First-principles data

InP, (110) film, about 10 Å thick, with As for the outermost P / HSE / calculated direct band gap: 1.723 eV
fergusonite LuTaO4 in C2/c, Ru_{Lu}, substitution level 1/4 / GGA-PBEsol / substitution energy E_sub: 9.62 eV
LaPt2Ni in C2/m / GGA-PBEsol / N(E) within ~0.4 eV of EF: 0.773 states/eV per atom / spin polarization near EF: -4.49 % / largest single-site spin moment (m_max): 0.162 Bohr magnetons
Ba8ZnGa2 in P-1, neutral H_{i}, 33-atom host supercell / r²SCAN / N(E) within ~0.4 eV of EF: 0.906 states/eV per atom
Ga3Al2As4Sb in Cm / r²SCAN / cell length a: 13.52 angstrom / length of lattice vector b: 4.081 angstrom / lattice constant c: 9.993 angstrom
ordered Si0.5Ge0.5 in P-6m2, As_{Ge} (site 1 of 3), substitution level 1/24 / DFT-LDA (remark: doubtful) / net spin magnetic moment per cell: 0.348 Bohr magnetons / largest single-site spin moment (m_max): 0.029 Bohr magnetons
Cs2Li2SiO4 in P-1 / PBE0 / calculated band-gap energy: 6.28 eV
Y8Al(1 0 1) in I4/mmm, slab thickness = 8.7 Å / DFT-LDA / work function Φ: 3.19 eV
Ga4B2N4AsP in Cm / r²SCAN / vt (polycrystal): 4.579 km/s / Debye temperature from elastic constants: 662.0 K
NaMg2InSe4 in Ama2 / PET-OMAD-S (machine-learned potential) / E_f: -0.95 eV/atom
CaPdCuGa2(1 0 0) in I-4m2, slab thickness = 6.4 Å / GGA-PBEsol (remark: doubtful) / N(E) within ~0.2 eV of EF: 0.511 states/eV per atom
Zr2AgAl2 in P4/mbm, neutral V_{Zr}, 40-atom host supercell, chemical potentials taken from the elemental phases / HSE (remark: doubtful: it includes the strain energy of another functional's geometry) / formation energy: 3.36 eV
ordered CdS0.6Te0.4 in R3m / r²SCAN / volume per atom: 29.1 A^3/atom
ZrSnTe4(1 1 0) in Imma, slab thickness = 11.2 Å / GGA-PBEsol / specific surface energy: 0.28 J m-2
SnSi3C2Ge2 in P3m1, neutral C vacancy (site 1 of 4), 48-atom cell / r²SCAN+D3(BJ) / N(E) within ~0.4 eV of EF: 0.170 states/eV per atom
Ti2VMo5 in I4/mmm, neutral Mo-on-V antisite, 32-atom cell, from the pure elements / r²SCAN / formation energy: -0.18 eV
Mn2Pd6Ag in C2/m, (100) surface, 8.2 Å film / HSE03 (remark: not the ground state) / work function Φ: 4.30 eV
SrCa8Bi6 in R-3, (0001) surface, 14.5 Å film / HSE / calculated band-gap energy: 1.32 eV
Rh3CuGa4 in C2/m / HSE / N(E) within ~0.4 eV of EF: 0.209 states/eV per atom
GeSiC(1 0 0) in I-4m2, slab thickness = 6.6 Å / HSE (remark: doubtful) / work function Φ: 4.48 eV
CaMg4Sn3 in P4/mmm, Cd substituting for Mg, 6.25% Cd / r²SCAN / N(E) within ~0.4 eV of EF: 0.200 states/eV per atom
ordered Rb0.5Li0.5Cl in P4/nmm, neutral Li_{i}, 32-atom host supercell, chemical potentials taken from the elemental phases / vdW-DF3-opt2 (remark: doubtful: it includes the strain energy of another functional's geometry) / formation energy: 1.48 eV
CaMgPt2Al, (100) film, about 10 Å thick, with Ga for the outermost Al / vdW-DF3-opt1 (remark: doubtful) / N(E) within ~0.2 eV of EF: 0.396 states/eV per atom
La2IrRhB2N2(0 0 1) in P-4m2, slab thickness = 15.0 Å / GGA-PBEsol / specific surface energy: 1.04 J m-2